Crystal & Space group & Case & Functional & Remark & Result \\
\hline
quartz (SiO$_{2}$) & #154 & Zr$_{\mathrm{Si}}$-S$_{\mathrm{O}}$ associate, charge -1, spin 1/2, about C1 symmetry, nucleus: Zr with 3 O at 1.97 to 2.00 Å and 1 S at 2.47 Å, part of the defect and with the most spin & HSE06 hybrid DFT & - & Voronoi atomic spin population ρ 0.646 electrons; local s-channel spin population (PAW-sphere projection) 0.075 electrons; l = 1 component of the spin population in the atom's PAW sphere 0.001 electrons; integrated d spin density inside the atomic PAW sphere 0.385 electrons; atomic f spin population ρ$_{f}$ (PAW sphere) 0.001 electrons \\
bare monoclinic HfO2(-111) & - & surface Hf atom (bonded to 6 O, and to N of the adsorbate; 0.8 Å below the adsorbate-free surface's top heavy atom) beside the adsorbed product of the step SiH2(NEt2)2 → SiH2(NEt2)* + NEt2*, coverage 0.76 per nm² & PBEsol ΔSCF on r2SCAN+rVV10 geometries & its lab check passed, but had no case like this; its calibration, in a metal, may not carry over; the product may have lower forms; less sure for a transition metal in a compound & Hf 4f7/2 binding energy (referenced to the vacuum level of the adsorbate-free surface, calibrated to one measured line) 20.90 eV \\